Simulation summary

| Formula | Symmetry | System | Method | Ballistic conductance per area (across the (001) plane) [×10¹⁵ S/m²] | Ballistic conductance per area (across the (100) plane) [×10¹⁵ S/m²] | Ballistic conductance per area (across the (110) plane) [×10¹⁵ S/m²] | Ballistic conductance per area (across the (101) plane) [×10¹⁵ S/m²] | Ballistic conductance per area (across the (111) plane) [×10¹⁵ S/m²] |
|---|---|---|---|---|---|---|---|---|
| Pd5ZnP (palladium zinc phosphide) | No. 123 | at the r2SCAN equilibrium geometry | r2SCAN with spin–orbit coupling | 0.546 | 0.413 | 0.454 | 0.481 | 0.481 |